First-principles data

rhombohedral Sr₂LaNbO₆ in No. 148 was studied in r²SCAN (remark: doubtful), where its hole mass (harmonic mean over directions) equals 3.139 m_e.
tetragonal Ba₂HFI₂ in No. 115 was studied in WC (remark: doubtful), where its hole mass (harmonic mean over directions) equals 1.763 m_e.
Within r²SCAN, orthorhombic Ga₃Al₃P₄As₂ in No. 25 is found to have a hole mass (harmonic mean over directions) of 0.327 m_e.
monoclinic GaAl₂As₂P in No. 8 was studied in r²SCAN, where its hole mass (harmonic mean over directions) equals 0.254 m_e.